AuInSe2 in P-4m2 by DFT (LDA) → formation energy from the elements -0.16 eV per atom